First-principles data

OH-terminated α-cristobalite SiO2(101) with 4.9 single Si-OH groups per nm², band of the skeletal bend at C bonded to O and Ru (mixed with the skeletal bend at Ru bonded to seven C and O; antisymmetric Ru-C stretch of C bonded to O and Ru; the 2nd highest in wavenumber of 3 such; one mode per cell) at the reacting site after the step O-H* + RuCpEt(CO)2 → O-Ru(C5H5)(CO)2* + C2H6, slab model with a cell area of 1.6 nm² by DFT-PBEsol (remark: such values missed their lab check in r2SCAN+rVV10; the product may have lower forms) -> harm. freq. 532 1/cm
substitutional vanadium on the silicon site in the vicinity of the polar-face 4H-SiC/SiO2 interface, within the 4H-SiC layer, 1.3 Å from its C-polar (000-1) face adjoining SiO2 at interface 2, site bonded to 4 C by DFT-HSE06 (remark: one site in one model) -> M_tot (spin) for charge state 0 1 μ_B, nearest-neighbour distance of the V atom (V–C), q = 0 1.951 Å, atomic charge of V in the intrinsic atomic orbital basis, charge state 0 1.16 e, Hirshfeld spin moment of the V atom carrying the most spin, charge state 0 0.96 μ_B
indium zinc oxide (amorphous, 1 In per 5 Zn), O atom (neighbours Zn at 1.90 Å (which has 3 O), Zn at 1.98 Å (4 O), Zn at 2.02 Å (4 O), In at 2.44 Å (6 O); 2.45 Å from the defect) at an O vacancy (charge +2; the missing O was bonded to 4 Zn; nearest metals Zn at 2.0 Å, Zn at 2.1 Å, Zn at 2.3 Å, Zn at 2.5 Å and Zn at 3.3 Å) by r2SCAN with half a core hole (remark: such values missed their lab check; a learned potential made the glass; includes a lasting rearrangement of the glass) -> O K-edge XAS onset shift vs. the same atom in the defect-free structure -0.42 eV, O K-edge NEXAFS centroid shift referenced to the same atom without the defect 0.19 eV
SnSSe (Se-Sn-S from the bottom) on HfSe2 bilayer in AbC AbC stacking, atomic planes listed from the bottom, A/B/C for anions, layers strained to share one in-plane unit cell by optB86b-vdW (remark: not checked against measurements) -> valence band maximum with respect to the top-surface vacuum level -6.021 eV, E_CBM − E_vac (top side) -5.650 eV